WSTe (R3m) by GW (G₀W₀@PBEsol) → calculated Eg 0.81 eV